A sheet of GeAs2 (Pbam) (2 layers) was studied in TM, where its valence band maximum below the vacuum level equals 5.0 eV. The (010) surface of BeZn₃SeTe₃ (Cm, no. 8) (10.3 Å film) was studied in r²SCAN, where its valence band maximum below the vacuum level equals 5.6 eV. The (010) surface of MgSn₅Te₆ (C2/m, no. 12) (19.8 Å film) was studied in rSCAN, where its valence band maximum below the vacuum level equals 4.7 eV. Within r2SCAN+D3(BJ), a two-dimensional (2D) nanosheet of In₃Ga₃S₂Te₄ (Cm, no. 8) (1 layer) is found to have a valence band maximum below the vacuum level of 5.5 eV. Within GGA-PBEsol, the (10-10) surface of SnBr2 (P63/m) (14.3 Å film) is found to have a valence band maximum below the vacuum level of 6.0 eV. The (11-20) surface of Cd3HgS2Te2 (P3m1) (8.7 Å film) was studied in r2SCAN+D3(BJ), where its valence band maximum below the vacuum level equals 5.7 eV. Within HSE06, the (10-11) surface of CaZn2Bi2 (P-3m1) (3.5 Å film) is found to have a valence band maximum below the vacuum level of 4.3 eV. Within TASK, the (010) surface of ordered Hg₀.₅Zn₀.₅S (Pmc2₁, no. 26) (13.8 Å film) is found to have a valence band maximum below the vacuum level of 5.9 eV. The (100) surface of Cs₂Tl₃Cl₅ (C2/m, no. 12) (20.0 Å film) was studied in r²SCAN, where its valence band maximum below the vacuum level equals 5.4 eV. Within MS0, the (100) surface of BeTl₂SiTe₄ (I4̄2m, no. 121) (8.3 Å film) is found to have a valence band maximum below the vacuum level of 5.6 eV. Within HSE06, the (010) surface of Pb₄O₂SBr₂ (C2/m, no. 12) (6.1 Å film) is found to have a valence band maximum below the vacuum level of 5.5 eV. Within r²SCAN, the (010) surface of Ba₃MgGe₂ (Ibam, no. 72) (7.7 Å film) is found to have a valence band maximum below the vacuum level of 1.8 eV. Within GGA-PBEsol, the (010) surface of K₅AuCl₄ (C2/m, no. 12) (4.4 Å film) is found to have a valence band maximum below the vacuum level of 5.1 eV. Within LDA, the (100) surface of Bi₂S₂Se (Immm, no. 71) (12.2 Å film) is found to have a valence band maximum below the vacuum level of 5.4 eV. The (11-20) surface of Ge4S2SeTe (R3m) (5.9 Å film) was studied in HSEsol, where its valence band maximum below the vacuum level equals 5.4 eV. Within r2SCAN+D3(BJ), a two-dimensional (2D) nanosheet of Sn₃S₄Se₂ (C2/m, no. 12) (1 layer) is found to have a valence band maximum below the vacuum level of 6.5 eV.